At the HSE06 level, the silicon–tungsten complex (Si(Hf)–W(Hf)) in monoclinic hafnia (charge -1, spin 1/2, about C1 symmetry, nucleus: O with 1 Si at 1.70 Å and 2 Hf at 2.13 Å, 5.72 Å from the atom with the most spin) (remark: may be spin-contaminated) shows a ¹⁷O A-tensor eigenvalue of smallest magnitude of 24.0 MHz, a ¹⁷O principal hyperfine coupling constant (middle by magnitude) of 24.6 MHz, a largest-magnitude principal value of the ¹⁷O hyperfine tensor of 47.6 MHz and a core-polarization contribution to the ¹⁷O isotropic hyperfine coupling constant of -5.63 MHz.